{"formula": "Pb4NbSe2", "sg": "P3m1", "xc": "DFT-PBEsol", "formation energy [eV per atom]": -0.41}